Calculated properties

When LiBeN (P2$_1$/c, no. 14) is calculated with HISS, the calculated band gap is 4.6 eV.
We ran HISS on a (010) film of Zr2O (about 8 Å thick, with Sn for the outermost Zr) and found that its calculated band gap is 0.0 eV.